Calculations on rhombohedral CsCmTe2 (R-3m) with r2SCAN+rVV10 yield a mn* parallel to the (001) plane of 0.47 m_0 and a conduction-band effective mass along c of 0.74 m_0.

With r2SCAN+rVV10, we obtain for monoclinic Ba2LiNaCl6 (P21/c) an electron effective mass along b of 1.9 m_0, an electron effective mass along a direction 6° from [100] of 2.3 m_0 and an electron effective mass at 6° from the normal to the ab plane of 7.4 m_0.